Calculated properties

[DFT-r2SCAN] HfFe₅ (R3̄m, No. 166): magnetization M = 1.97 μB/atom